Computed values

Si(100)-(2×1), with one H on each dimer atom, etch step (*Si)2(*SiH)SiH + NH3(g) → (*Si)(*SiH)SiH(NH2) + *SiH (NH3 breaking the Si-Si back bond), 1.18 nm² cell
functional: HSE06-D3(BJ)//r²SCAN+rVV10
remark: r2SCAN+rVV10 missed its lab check on barriers; a higher saddle may lie on the way
activation energy from the adsorbed state: 1.51 eV
transition-state energy relative to the separated reactants: 1.24 eV
energy barrier for the back reaction: 0.88 eV
overall energy barrier (largest energy rise from any state to any later state): 1.51 eV

InGaZnO₄ (amorphous, low density, 5.24 g/cm³), O atom (bonded to 1 In and 2 Ga; 3.86 Å from the defect) at interstitial H (charge -1; as H on metal; nearest metals In at 1.8 Å, Zn at 2.0 Å, Zn at 2.4 Å, Zn at 2.5 Å and In at 3.2 Å)
functional: HSE06 on r²SCAN geometries
remark: such values missed their lab check; a learned potential made the glass; usually not the lowest form at this charge
¹⁷O quadrupolar coupling constant C_Q: 3.63 MHz